1. Pr7Ni8AlBi8 (F-43m): r2SCAN meta-GGA (remark: 4f moments left out) magnetic moment 0.0 μB/atom
2. CsYZnTe3 (Cmcm): r2SCAN+rVV10 magnetic moment 0.0 μB/atom